Simulation summary

We ran GGA-PBEsol on the band of the skeletal bend at CH bonded to two C and Mg (the lower in wavenumber of 2 such; 2 modes per cell) at the reacting site after the step O-SiMe3* + MgCp2 → O-Mg(C5H5)* + Si(C5H5)Me3 (earlier: SiMe3(NMe2) binds at O-H and loses NMe2 as HNMe2) on SiO₂(101) (α-cristobalite, 4.9 single silanols/nm²) (1.6 nm² supercell) (remark: not checked against measurements; the product may have lower forms) and found that its infrared intensity (per cell, field normal to the surface) is 0.4 km/mol.